Computed values

AlGa<sub>4</sub>InAs<sub>6</sub> (Pmm2) | HSEsol | calculated minimum direct band gap: 1.190 eV | median energy of optical excitations: 4.636 eV